Formula, Symmetry, Functional, E_f [eV atom⁻¹], measured
orthorhombic MoFeP, #62, GGA-PBE, -0.61, -
Li8CuO4(O2)3, P4/mmm, GGA-PBE, -1.11, -
orthorhombic Hf₃P₂, #62, r²SCAN, -1.26, -
Ruddlesden-Popper SrGd₂Al₂O₇, -, GGA-PBE, -3.18, -
orthorhombic Re₂Co₂BeSi, #63, r²SCAN, -0.31, -
trirutile-type Li2MoF6, P42/mnm, r2SCAN+U, -2.98, -
trigonal Ba₂PbCl₆, #159, r2SCAN+rVV10, -2.50, -
monoclinic ferric oxide, #12, PBE+U, -1.63, "Fe2O3 (hematite, R-3c): formation enthalpy -822 kJ/mol, or -1.7 eV/atom"
ReB2-type tungsten diboride, -, GGA-PBE, -0.37, -
tetragonal BaAu₄Ga₄, #97, r²SCAN, -0.36, -
cubic Ca₃Mg, #221, r²SCAN, -0.01, -
monoclinic SiB₅C, #12, GGA-PBE, 0.07, -